At the r2SCAN level, a Ge dangling bond (backed by two Si and one Ge) with P in place of the Ge near the interface of SiO2 on relaxed Si0.5Ge0.5(001) (at a depth of 0.5 Å in the Si0.5Ge0.5 from interface 2) (remark: one site in one model; shallow levels aren't counted) shows an equilibrium defect charge state across the full band gap of Si0.5Ge0.5 of 0.00 e.

According to HSE06 ΔSCF on r2SCAN+rVV10 geometries, a surface Al atom (bonded to 3 N, and to F of the adsorbate; 0.1 Å above the adsorbate-free surface's top heavy atom) beside reacted hexafluoroacetylacetone (enol) (split into C5H2F5O2 (on Al and N) and F (on Al)) on pristine AlN (10-10) facet (1.08 nm⁻² coverage) (remark: its lab check passed, but had no case like this; its calibration, in a metal, may not carry over; other products may be lower) has an Al 2p3/2 binding energy (referenced to the vacuum level of the adsorbate-free surface, calibrated to one measured line) of 77.35 eV.

According to DD-PBE0 on HSE06 geometries, Ir at the Zr position in monoclinic zirconium dioxide [P2_1/c] (charge +1, spin 1, about C1 symmetry, nucleus: Zr with 7 O at 2.04 to 2.27 Å, 3.21 Å from the atom with the most spin) (remark: hardly checked against measurements for such a metal; the ground state is unsure; the isotropic part lacks core polarization) has a ⁹¹Zr anisotropic hyperfine coupling constant b (A∥ = a + 2b) of -1.46 MHz.

At the RPBE at r2SCAN's lattice level, a complex of N at the O position and Sc at the Hf position in o-hafnia [Pca2_1] (charge 0, at a 3-fold site of O, C1 symmetry, local vibrational mode: the only one, mainly a stretch of O-N) (remark: its lab check passed, but had no case like this; may lie within the host's longitudinal optical band) shows a harmonic frequency ω of 784 cm⁻¹.

At the r2SCAN+rVV10 level, HNMe2 adsorbed on bare Si(111), with adatoms and rest atoms (2×2) (molecular adsorption, coverage 0.65 nm⁻²) shows a shortest N-Si bond length between adsorbate and surface of 1.98 Å, a largest-magnitude change in C-N bond length on adsorption (signed) of 0.031 Å and a largest-magnitude change in C-H bond length on adsorption (signed) of -0.012 Å.

According to rev-vdW-DF2, the reaction Ru(C2H5)Cp(CO)2* → Ru(C2H5)(CO)2* + (Cp)* on Ru(10-15) precovered with 8.9 O per nm² (1.69 nm² cell) (remark: this method missed its lab check on clean surfaces' barriers; the layer has a lower arrangement that the search missed; the layer rearranges into a higher form than its reference, and a lower one may exist; the search may have missed a lower arrangement of the layer; DFT didn't follow the whole path) has an apparent activation barrier, referenced to the gas-phase reactant of -0.15 eV.

According to r2SCAN, Te on As's site next to a vacancy of As in zinc-blende GaAs [F-43m] (net spin 1 μB at charge +1 and 0 μB at charge 0) (remark: one charge is never the lowest (negative U); one vibration describes it poorly; from an extrapolated curve; such barriers missed their lab check, and real ones can be far lower) has a classical h⁺ capture barrier (CCD curve crossing, q_initial = 0) of 0.05 eV and a non-radiative hole-capture barrier by Marcus theory, starting from charge state 0 of 0.03 eV.

At the r2SCAN level, an O atom (bonded to 3 In; 3.14 Å from the defect) at an O vacancy holding one H (charge +1; as H on metal; the missing O was bonded to 4 In; nearest metals In at 2.1 Å, In at 2.1 Å, In at 2.4 Å, In at 2.5 Å and Ga at 3.4 Å) in non-crystalline In-Ga oxide of metal composition In:Ga = 2:1 (remark: not checked against measurements; a learned potential made the glass; without the cell's charged background, about 0.2 eV higher per unit of positive charge; with the core hole its sign may differ) shows an O 1s binding energy shift in the initial-state approximation, relative to the O mean in the pristine film of -0.06 eV and an O 1s binding energy shift in the initial-state approximation, relative to the same atom without the defect of 0.04 eV.

According to HSE06, C_i near the interface of nitrided SiO2 with polar-face 4H-SiC (5.4 Å into the 4H-SiC from interface 2, the C face, (000-1), of 4H-SiC against nitrided SiO2, bonded to 1 C + 2 Si at charge +2, bonded to 4 Si at charge -2) (remark: one site in one model; this method missed its lab check) has an isotropic C-13 hyperfine coupling of the atom with the most spin at charge state +1 of 31.9 MHz.

According to rev-vdW-DF2, Al(C2H5)2(MeCp) adsorbed on Al-terminated D023-ZrAl3(110) (remark: this method missed its lab check on binding energies; some starts fell apart, so it may be short-lived) has an adsorption Gibbs free energy ΔG_ads(T, p) at T = 200 °C and p = 10 Pa, harmonic approximation of 0.19 eV, an adsorption Gibbs free energy ΔG_ads(T, p) at T = 300 °C and p = 10 Pa, harmonic approximation of 0.48 eV and an adsorption Gibbs free energy ΔG_ads(T, p) at T = 400 °C and p = 10 Pa, harmonic approximation of 0.77 eV.

According to HSE06 on r2SCAN geometries, an O atom (bonded to 3 Ga at 1.87 to 1.99 Å) in non-crystalline In-Ga oxide of metal composition In:Ga = 1:5 (undefected host, quenched structure no. 4) (remark: such values missed their lab check; a learned potential made the glass) has a C_Q (e²qQ/h) of ¹⁷O of 3.45 MHz.

According to HSE06+D3(BJ)//r2SCAN+rVV10, one Ir atom on an otherwise adsorbate-free monoclinic WO3(001) slab (not reacted with the substrate) (remark: the same calculation in r2SCAN+rVV10 missed its lab check; an atom lies within the surface) has an energy gain on adsorption of an isolated atom, E(slab) + E(free atom) − E(adatom/slab) of 3.00 eV.

At the r2SCAN level, an O atom (bonded to 2 In and 2 Zn; 3.76 Å from the defect) at interstitial H (charge -1; as a hydroxyl; nearest metals Zn at 2.3 Å, Zn at 2.3 Å, Zn at 2.6 Å, In at 2.6 Å and In at 2.6 Å) in non-crystalline In-Zn oxide of metal composition In:Zn = 1:5 (remark: such values missed their lab check; a learned potential made the glass; metals trap two of the electrons, and in HSE06 such forms are almost never as stable as charge +1) shows a C_Q (e²qQ/h) of ¹⁷O of 1.47 MHz and an EFG asymmetry parameter η of 0.51.

At the rev-vdW-DF2 level, the band of the umbrella of CH3 bonded to Si (3 modes per cell) at the reacting site before the step O-SiMe3* + ZrCl4 → O-ZrCl3* + SiMe3Cl (earlier: SiMe3(NMe2) binds at O-H and loses NMe2 as HNMe2) on α-cristobalite SiO2(101) surface with 4.9 single silanol groups per nm² (cell area 1.6 nm²) (remark: such values missed their lab check in r2SCAN+rVV10) shows an intensity-weighted average harmonic wavenumber of 1243 cm⁻¹.

At the LAK on r2SCAN geometries level, ZnTe (F-43m) with Sb on 1.56% of the Te sites (2.8×10²⁰ cm⁻³) (periodic array of neutral dopants, at the undoped r2SCAN+rVV10 lattice, no spin-orbit coupling) (remark: not checked against measurements; its carriers are neither clearly free nor bound) shows a L-valley energy relative to the conduction band minimum in the undoped host of 0.255 eV and a doping-induced change in the conduction valley offset EL − Ec of -0.005 eV.

At the r2SCAN on HSE06 geometries level, W on Hf's site next to a vacancy of Hf in HfZrO4 [Pc] (polar orthorhombic phase, Hf and Zr in alternate (001) planes, charge -1, spin 1/2, about C1 symmetry, nucleus: W with 7 O at 1.74 to 2.30 Å, part of the defect, 3.67 Å from the atom with the most spin) (remark: transition-metal guests' couplings missed their lab check; this charge is never the stable one; the isotropic part lacks core polarization; in a test radical the isotropic part was over 25% off the all-electron value) shows a dipolar hyperfine constant T(¹⁸³W) (A∥ = A_iso + 2T) of -0.05 MHz.

At the HSE06 level, a Si atom (bonded to 3 O at 1.63 to 1.65 Å and 1 Si at 2.36 Å; 1.5 Å from the defect's centre; 4.3 Å into the amorphous SiO2 from the interface at the N face (000-1) of GaN) at an O vacancy (charge 0; 4.1 Å into the amorphous SiO2 from the interface at the N face (000-1) of GaN) in a stack of polar-oriented GaN with SiO2 overlayers (remark: one small model of the interface) shows an IAO atomic charge of silicon in the electronic ground state of 1.39 e.

According to r2SCAN on PBEsol geometries, random substitution of aluminum by niobium in ruthenium aluminide (RuAl) [Pm-3m] (concentration 24% on the aluminum sublattice, 11.8 per 100 sites overall) has an electronic density of states at the Fermi energy, N(EF) of 0.51 states/(eV atom).

At the r2SCAN on HSE06 geometries level, Ti on C's site in C [Fd-3m] (charge +1, spin 1/2, about C1 symmetry, nucleus: C with 3 C at 1.46 to 1.53 Å and 1 Ti at 1.81 Å, 1.81 Å from the atom with the most spin, the higher in isotropic coupling's size of 2 such) (remark: in a test radical the isotropic part was over 25% off the all-electron value) shows an isotropic ¹³C hyperfine coupling constant of 18.6 MHz and an axial component b of the carbon-13 hyperfine tensor (A∥ = a + 2b) of 16.3 MHz.

At the r2SCAN level, an In atom (with a share of the trapped electrons; neighbours O at 2.03, 2.13 and 2.16 Å; nearest metal Ga at 2.59 Å; 4.21 Å from the defect) at interstitial H (charge -1; as a hydroxyl; nearest metals Ga at 2.5 Å, Zn at 2.5 Å, Ga at 2.5 Å, Ga at 2.5 Å and Ga at 2.7 Å) in amorphous In-Ga-Zn oxide (In:Ga:Zn = 1:4:1) (remark: not checked against measurements; a learned potential made the glass; metals trap two of the electrons, and in HSE06 such forms are almost never as stable as charge +1; includes a lasting rearrangement of the glass; without the cell's charged background, about 0.2 eV higher per unit of positive charge; with the core hole its sign may differ) shows an In 1s binding energy shift in the initial-state approximation, relative to the In mean in the pristine film of 0.19 eV and an In 1s binding energy shift in the initial-state approximation, relative to the same atom without the defect of 0.49 eV.

According to rev-vdW-DF2, Ni(CH2CHCH2)Cp adsorbed on Ni/Si-terminated NiSi(111) precovered with 1.7 CH2CHCH2 per nm² (surface cell area 1.16 nm²) (remark: this method missed its lab check on clean surfaces; it binds differently on the clean surface) has a ΔE_ads relative to the clean surface (positive = weaker adsorption) of 0.06 eV.

At the LDA on r2SCAN+rVV10 geometries level, the Au/o-ZrO2/Au stack in short circuit ((001)-oriented Pca2_1 film, (111)-oriented metal) (film: 8 cation layers, single domain, electrodes: FCC Au strained to film, interfaces: abrupt, polarization reference: cubic fluorite) (remark: not checked against measurements; an electrode reconstructed) shows an out-of-plane electric field E_film (negative if opposed to the polarization P) of 0.9 MV/cm.

According to r2SCAN+rVV10, the reaction Cl* + H* → HCl (ligand's removal by adsorbed hydrogen; following HCl → Cl* + H*) on bare Pt(111) (1.07 nm² cell) (remark: not checked against measurements; its electronic state is in doubt) has an activation energy from the start of the reaction path of 0.94 eV, a reverse barrier from the adsorbed products of 0.00 eV and an overall reaction barrier, maximum energy rise from any state to a subsequent state, including product desorption of 1.29 eV.

According to harmonic transition-state theory on RPBE//rev-vdW-DF2, the elementary step CH3CH2I* → C2H5* + I* on N(CH3)2-covered Mo(110) with 4.5 preadsorbed N(CH3)2 per nm² (surface cell area 1.12 nm²) (remark: the layer rearranges into a higher form than its reference, and a lower one may exist; the barrier may be too low, as DFT didn't follow the whole path; any barrier to entering the layer is left out) has a base-10 logarithm of the reaction probability per incident gas molecule at 300 °C, if not blocked by the layer of -9.2.

According to r2SCAN + one-dimensional multiphonon theory with HSE06 coupling, Hf at the Al position in θ-aluminum oxide [C2/m] (Al site type: 6 × O at mean 1.93 Å, spin polarization 1 μB at q = 0 and 0 μB at q = -1) (remark: such values missed their lab check badly, and real capture can be far faster) has a direct nonradiative multiphonon electron capture cross section at room temperature, initial charge state 0 of 2.8e-16 cm².

According to r2SCAN, Mn substituting for Sc at the coincidence interface of Al3Sc(111) with Ti(0001) (substituting for Sc 3.6 Å from the interface plane, one solute atom per 0.87 nm², matched at 1:4 surface cells, rotated by 0°, Ti strained by -1.6% and -1.6%) (remark: not checked against measurements; an idealized interface, with no sites tried inside the Ti) has a ΔE_seg from a substitutional site in bulk Al3Sc (negative = attractive) of -0.10 eV.

At the rev-vdW-DF2 level, the band of the wag of SH2 bonded to Zn (mixed with the rock of SH2 bonded to Zn; the higher in wavenumber of 2 such; one mode per cell) at the reacting site after the step S-H* + SiMe3(NMe2) → S-SiMe3* + HNMe2 on H2S-covered zinc-blende ZnS(110) (one molecule per topmost Zn, degree of dissociation into SH and H equal to 1/3) (cell area 1.2 nm²) (remark: not checked against measurements; the product may have lower forms) shows an absolute IR intensity A per cell (E-field perpendicular to the surface) of 0.2 km/mol.

According to DD-PBE0 + transition-state theory with r2SCAN prefactors, F_i in a-Ga-Zn-O (Ga:Zn = 5:1) (averaged over sites) (remark: a learned potential made the glass; not checked against measurements; a lower hop is often missed; one hop doesn't show how mobile it is) has a decimal logarithm of the per-second rate for F hopping to another site over the lowest barrier, charge -1, at 100 °C of 1.3, a decimal logarithm of the per-second rate for F hopping to another site over the lowest barrier, charge -1, at 250 °C of 4.6 and a decimal logarithm of the per-second rate for F hopping to another site over the lowest barrier, charge -1, at 400 °C of 6.4.

According to PBEsol, the band of the symmetric Si-C stretch of CH3 bonded to Si (one mode per cell) at the reacting site after the step O-H* + SiMe3(NMe2) → O-SiMe3* + HNMe2 on hydroxylated bixbyite Y2O3(111), with 3.1 bridging OH per nm² (1.9 nm² cell) (remark: not checked against measurements; the product may have lower forms; rough, from few k-points) has an IR intensity per cell summed over both in-plane directions of 0.5 km/mol.

At the PBEsol on HSE06 geometries level, a complex of the H interstitial and the H interstitial in hexagonal germania (charge +1, spin 1/2, about C1 symmetry, nucleus: O with 1 H at 0.98 Å and 2 Ge at 1.80 to 2.19 Å, 2.19 Å from the atom with the most spin) (remark: this charge is never the stable one) shows a ¹⁷O isotropic hyperfine coupling constant of -202 MHz, a ¹⁷O anisotropic hfi parameter (A∥ − a)/2 of -16.2 MHz, an electric quadrupole interaction constant eQV_zz/h of O-17 of 7.12 MHz and an atomic spin population (Voronoi partitioning) of 0.121 electrons.

At the HSE06 on r2SCAN geometries level, an O atom (bonded to 2 In and 2 Ga; 3.36 Å from the defect) at an O vacancy (charge 0; the missing O was bonded to 1 In, 1 Ga and 2 Zn; nearest metals Ga at 1.3 Å, Zn at 1.8 Å, Zn at 1.9 Å, In at 2.4 Å and In at 3.3 Å) in a-In–Ga–Zn–O with cation ratio In:Ga:Zn = 2:3:1 (remark: such values missed their lab check; a learned potential made the glass; the sign means little, as η is near 1) shows a C_Q (e²qQ/h) of ¹⁷O of 2.34 MHz.

At the r2SCAN level, an O atom (bonded to 2 Ga and 1 Zn; 2.95 Å from the defect) at interstitial H (charge +1; as a hydroxyl; nearest metals Ga at 2.5 Å, In at 2.6 Å, In at 2.7 Å, In at 2.8 Å and In at 2.8 Å) in a-In–Ga–Zn–O with cation ratio In:Ga:Zn = 3:2:1 (remark: not checked against measurements; a learned potential made the glass; without the cell's charged background, about 0.2 eV higher per unit of positive charge; with the core hole its sign may differ) shows an O 1s binding energy shift in the initial-state approximation, relative to the O mean in the pristine film of -0.20 eV and an O 1s binding energy shift in the initial-state approximation, relative to the same atom without the defect of -0.17 eV.